| formula | symmetry | method | remark | conduction-band effective mass [m0] |
|---|---|---|---|---|
| ScIn2AlN4 | R3m | LDA | - | 0.35 |
| BeHg4S5 | I-4, no. 82 | r2SCAN | - | 0.08 |
| BaCu2O4 | I41/a, no. 88 | r2SCAN | doubtful | 7.80 |
| HfPd2O6 | P-31m, no. 162 | r2SCAN | - | 0.60 |
| Pb2CdS3 | Immm, no. 71 | mBEEF | doubtful | 0.27 |
| MgCd2ZnTe4 | R3m | AM05+U | - | 0.09 |
| YAgOS | R-3m | AM05 | - | 0.40 |
| PbWO4 | Cmcm, no. 63 | r2SCAN | doubtful | 0.64 |
| ordered Cd0.25Zn0.75O | P-43m, no. 215 | HLE17 | - | 0.25 |
| LaAlSeS | Pm, no. 6 | r2SCAN | - | 0.44 |
| Sr3P2 | C2/m, no. 12 | PBEsol | - | 0.22 |
| InGeS3 | C2/m | LDA | - | 0.28 |
| Sn2PtSe6 | P-31m, no. 162 | LDA | - | 0.33 |
| Cs2OsZnC6N6 | Fm-3m | TASK | - | 1.41 |
| ordered Sn0.4Ge0.6S0.2Se0.8 | R3m, no. 160 | vdW-DF2 | doubtful: it relaxed to a cell whose proportions differ from the given one's by over 8% | 0.26 |
| BeCN2 | I-4m2, no. 119 | MN15-L | - | 0.62 |
| Sr2GaBiO6 | C2/m, no. 12 | HSE06 | - | 0.36 |
| HgAlSeI | P3m1, no. 156 | r2SCAN | - | 0.22 |
| Pt2SnSiS2 | P21 | PBEsol | - | 0.25 |
| BaSb2O6 | Pbam, no. 55 | PBEsol | - | 0.27 |
| CaHfSi2O7 | C2, no. 5 | r2SCAN+D3(BJ) | - | 0.63 |
| CdSiSb2 | I-42d | TASK | - | 0.06 |
| KRbSnCl6 | P3m1, no. 156 | r2SCAN+rVV10 | - | 0.61 |
| Cs4AuAgAs2 | C2/m | AM05 | doubtful | 0.40 |
| Sr2InO3Cl | P4/nmm, no. 129 | PBEsol | - | 0.34 |
| CsK3NaH5 | Cm | LDA | - | 0.57 |
| Br4ICl3 | Imm2, no. 44 | rVV10 | - | 1.39 |
| MgGeO3 | R32, no. 155 | LDA | - | 0.32 |
| ordered Cd0.4Zn0.6S0.6Se0.4 | R3m, no. 160 | LDA | - | 0.09 |
| MgZn2S2Se | I-4m2, no. 119 | WC | - | 0.16 |
| Li2TlAsS4 | I-42m, no. 121 | r2SCAN | - | 1.03 |
| Ca2S5O | C2 | r2SCAN | - | 0.98 |